Computed values

p(2×1)-O/Mo(110) (0.5 ML, threefold hollow), surface Mo atom (bonded to 2 H, O and 10 Mo, and to B of the adsorbate; 1.1 Å below the adsorbate-free surface's top heavy atom) beside reacted B2H6 (split into B2H5 (on Mo and O) and H (on Mo)), surface coverage 0.89 nm⁻²; r2SCAN ΔSCF on r2SCAN+rVV10 geometries (remark: its lab check passed, but had no case like this; other products may be lower); Mo 3d5/2 XPS peak position on a Fermi-referenced binding-energy scale calibrated with one measured line 228.00 eV; molybdenum 3d5/2 core-electron binding energy shift (ΔCEBE) from the same level in the substrate 0.11 eV; initial-state contribution to the substrate-referenced molybdenum 3d5/2 binding-energy shift 0.24 eV; Mo 3d5/2 core-level shift from the substrate line (final-state part only) -0.13 eV